one Mg adatom on free-standing monolayer h-BN with a tetravacancy (one N and its three neighbours removed) whose 6 rim atoms each hold one H (at the relaxed adatom position) was studied in r2SCAN+rVV10, where its shortest Mg-H distance equals 3.46 Å.